According to rev-vdW-DF2, a neutral Zn interstitial (Zn<sub>i</sub>) in Hf<sub>3</sub>Pt<sub>2</sub>PdZnIn<sub>2</sub> (Cm, #8) (27-atom supercell) has a DOS near E<sub>F</sub> (about ±0.4 eV) of 0.390 states/eV per atom.
At the optB86b-vdW level, a neutral Ir monovacancy (V<sub>Ir</sub>) (site 2 of 2) in Ir<sub>3</sub>Pt (I4/mmm, #139) (32-atom supercell) shows a DOS near E<sub>F</sub> (about ±0.4 eV) of 1.152 states/eV per atom.
At the HSE06 level, a Mo substitutional on Cd (Mo<sub>Cd</sub>) in hexagonal cadmium(II) selenide (site fraction 1/18) (remark: doubtful) shows a calculated largest energy gap near the Fermi level of 1.181 eV, a net spin magnetisation per cell of 2 Bohr magnetons and a highest spin moment of any atom of 1.840 Bohr magnetons. When undoped CdSe (P63mc) is measured, the band gap is 1.7 eV (300 K).
At the r2SCAN level, a neutral Ru antisite on the Ti site (Ru<sub>Ti</sub>) (site 3 of 4) in Ti<sub>4</sub>TaRu<sub>3</sub>Cu<sub>2</sub> (Cm, #8) (30-atom simulation cell, with respect to the elemental phases) shows a formation enthalpy of 1.33 eV.
At the BEEF-vdW level, BaIrNiSi<sub>2</sub> (I-4m2, #119) shows a DOS near E<sub>F</sub> (about ±0.4 eV) of 0.543 states/eV per atom.
According to r2SCAN, the Cs<sub>2</sub>WO<sub>2</sub>F<sub>4</sub>(010) surface (C2/m, #12) (6.1 Å thick film) has a surface energy per unit area of 0.23 J/m².
At the r2SCAN level, Ag substituting for Ir in IrGe4 (P3121) (1 in 6) shows a DOS near E<sub>F</sub> (about ±0.4 eV) of 0.216 states/eV per atom.
At the r2SCAN level, a neutral S monovacancy (V<sub>S</sub>) (site 4 of 4) in Zn<sub>2</sub>SSe (Pm, #6) (32-atom simulation cell, with respect to the elemental phases) shows a formation enthalpy of 4.07 eV.